Computed values

the gas-phase ion-pair formation e⁻ + RhCp(CO)(NMe3) → RhCp(NMe3)⁻ + CO⁺ + e⁻ was studied in B2GP-PLYP-D3(BJ)//ωB97X-D3(BJ) (remark: not checked against measurements; the double hybrid and the other functionals disagree; a ground state's spin is unsure; spin-contaminated; an electronic state is unsure), where its minimum energy thermochemically required for the reaction at 0 K equals 17.16 eV. the gas-phase dissociative ionization e⁻ + MoO2Et → Mo(O)Et⁺ (rearranged) + O + 2 e⁻ was studied in r2SCAN-D4//ωB97X-D3(BJ) (remark: not checked against measurements; a ground state's spin is unsure), where its minimum energy thermochemically required for the reaction at 0 K equals 14.33 eV. Within PBE0-D3(BJ)//ωB97X-D3(BJ), the gas-phase ion-pair formation e⁻ + MoO2(OMe) → MoO(OMe)⁺ + O⁻ + e⁻ (remark: not checked against measurements) is found to have a minimum energy thermochemically required for the reaction at 0 K of 12.46 eV. Within PBE0-D3(BJ)//ωB97X-D3(BJ), the reaction Ni(CO)2(OH2)(g) + e⁻ → Ni(CO)2(g) + H2O⁺(g) + 2e⁻ (remark: not checked against measurements) is found to have a minimum energy thermochemically required for the reaction at 0 K of 12.91 eV. Within r2SCAN-D4//ωB97X-D3(BJ), the gas-phase dissociative electron attachment e⁻ + HfCl3(NEt2) → HfCl2(NEt2) + Cl⁻ (remark: not checked against measurements) is found to have a minimum energy thermochemically required for the reaction at 0 K of 1.75 eV. the dissociation of an isolated CF3CHF molecule into CF3CH and F⁻ upon capture of a free electron (parent molecule: 1,2,2,2-tetrafluoroethyl radical) was studied in r2SCAN-D4//ωB97X-D3(BJ) (remark: not checked against measurements), where its minimum energy thermochemically required for the reaction at 0 K equals 1.82 eV. Within ωB97M-V//ωB97X-D3(BJ), the gas-phase dissociative electron attachment e⁻ + ZrEt → Zr⁻ + C2H5 (remark: not checked against measurements; a ground state's spin is unsure; an atom's spin-orbit lowering may be too small) is found to have a minimum energy thermochemically required for the reaction at 0 K of 2.04 eV. the dissociative attachment process e + CoF2Cl → F + CoFCl⁻ in the gas phase was studied in PBE0-D3(BJ)//ωB97X-D3(BJ) (remark: not checked against measurements), where its minimum energy thermochemically required for the reaction at 0 K equals 0.83 eV. Within B2GP-PLYP-D3(BJ)//ωB97X-D3(BJ), the SnF2⁺ + NH2 + 2e⁻ channel in electron ionization of gas-phase SnF2(NH2) (remark: not checked against measurements) is found to have a minimum energy thermochemically required for the reaction at 0 K of 12.09 eV. ion-pair production in the gas phase (e + CF3OO → CF3⁺ + O2⁻ + e) (parent molecule: trifluoromethylperoxyl radical) was studied in B2GP-PLYP-D3(BJ)//ωB97X-D3(BJ) (remark: not checked against measurements), where its minimum energy thermochemically required for the reaction at 0 K equals 10.18 eV. the gas-phase DEA channel NiCl2(OH2) + e⁻ → NiCl(OH2)⁻ (as loosely bound fragments) + Cl was studied in PBE0-D3(BJ)//ωB97X-D3(BJ) (remark: not checked against measurements; a ground state's spin is unsure), where its minimum energy thermochemically required for the reaction at 0 K equals 2.76 eV. Within B2GP-PLYP-D3(BJ)//ωB97X-D3(BJ), the gas-phase dissociative electron attachment e⁻ + SiH2(OiPr) → SiH(OiPr)⁻ + H (remark: not checked against measurements) is found to have a minimum energy thermochemically required for the reaction at 0 K of 1.99 eV. Within ωB97M-V//ωB97X-D3(BJ), the dissociative attachment process e + CuF2 → F + CuF⁻ in the gas phase (remark: not checked against measurements) is found to have a minimum energy thermochemically required for the reaction at 0 K of 2.56 eV. Within r2SCAN-D4//ωB97X-D3(BJ), the gas-phase electron-impact dissociative ionization TiO(OH) + e⁻ → O⁺ + Ti(OH) + 2e⁻ (remark: not checked against measurements; a ground state's spin is unsure) is found to have a minimum energy thermochemically required for the reaction at 0 K of 20.74 eV. Within PBE0-D3(BJ)//ωB97X-D3(BJ), the gas-phase dissociative ionization e⁻ + SiH(NMe2)3 → SiH(NMe2)2⁺ + NMe2 + 2 e⁻ (remark: not checked against measurements) is found to have a minimum energy thermochemically required for the reaction at 0 K of 9.41 eV. Within B2GP-PLYP-D3(BJ)//ωB97X-D3(BJ), the gas-phase ion-pair formation e⁻ + Hf(SiCl3)Cl3 → HfCl3⁺ + SiCl3⁻ + e⁻ (remark: not checked against measurements) is found to have a minimum energy thermochemically required for the reaction at 0 K of 7.79 eV.